Simulation summary

r2SCAN+rVV10 predicts that PaZrI6 (P-31m) has an electron density of states mass of 6.0 m_e, an effective density of conduction states at 300 K of 3.6e+20 per cm³, a distance to the next conduction band of its spin of 0.00 eV, a hole mass of 7.7 m_e, a hole density of states mass of 12 m_e and an effective density of valence states at 300 K of 1e+21 per cm³.

DFT-r2SCAN predicts that LiNaO₆P₂ (C2/c) has an electron density of states mass of 0.55 m_e, an effective density of conduction states at 300 K of 1e+19 per cm³, a distance to the next conduction band of 1.58 eV, a hole mass of 6.9 m_e, a hole density of states mass of 6.4 m_e and an effective density of valence states at 300 K of 4.1e+20 per cm³.